The (010) surface of Y2ScRh3 (space group Cmmm) (14.1 Å film) was studied in HSE (remark: doubtful: it includes the strain energy of another functional's geometry), where its surface energy equals 1.26 J/m². Within HSE, Al2AuCaPt(100) surface (space group P4/nmm) (4.3 Å film) (remark: doubtful: it includes the strain energy of another functional's geometry) is found to have a surface energy of 1.03 J/m².